Calculated properties

r2SCAN+U+rVV10 gives CsMnICl2 (space group R-3m) an EFG Vzz (I) of 30.4 ×10²¹ V/m², a ηQ(I) of 0.04, a magnitude of the I quadrupole coupling constant of 506 MHz, a position of the highest-frequency peak in the iodine NQR spectrum of 152 MHz, an EFG Vzz (Cl) of -5.78 ×10²¹ V/m² and a ηQ(Cl) of 0.77.
DFT (r2SCAN) gives Sr2Ca2Pt3 (space group R-3m) an EFG Vzz (Sr) of -2.97 ×10²¹ V/m², a ηQ(Sr) of 0.00, a magnitude of the Sr quadrupole coupling constant of 21.9 MHz, a position of the highest-frequency peak in the strontium NQR spectrum of 3.65 MHz, an EFG Vzz (Ca) of 1.80 ×10²¹ V/m² and a ηQ(Ca) of 0.00.
r2SCAN+rVV10 predicts that Rb2BaCaBr6 (space group P21/c) has an EFG Vzz (Rb) of -1.97 ×10²¹ V/m², a ηQ(Rb) of 0.52, a magnitude of the Rb quadrupole coupling constant of 6.34 MHz, a position of the highest-frequency peak in the rubidium NQR spectrum of 3.31 MHz, an EFG Vzz (Ba) of 1.39 ×10²¹ V/m² and a ηQ(Ba) of 0.61.
DFT (r2SCAN) gives Ca2Zn3Al6 (space group P-62m) an EFG Vzz (Ca) of -0.45 ×10²¹ V/m², a ηQ(Ca) of 0.00, a magnitude of the Ca quadrupole coupling constant of 0.442 MHz, a position of the highest-frequency peak in the calcium NQR spectrum of 0.095 MHz, an EFG Vzz (Zn) of 2.51 ×10²¹ V/m² and a ηQ(Zn) of 0.56.